Ra2SrWO6 [No. 87]; PBEsol; total magnetic moment per atom 0.00 μ_B/atom
Hf2IrGe [No. 38]; r2SCAN; total magnetic moment per atom 0.00 μ_B/atom